Calculated properties

K4TlInCl6 (No. 12) | MS0 | enthalpy of mixing ΔH_mix from the Immm end members K2TlCl3 and K2InCl3: 0.002 meV/atom